Computed values

Si, O-N pair (O$_\text{i}$–N$_\text{Si}$), energetically preferred configuration in each charge state | HSE06 (remark: it may have changed its form) | transition level above the valence band top at -2% biaxial strain in the (001) plane in the most favourable orientation (0/-1): 0.670 eV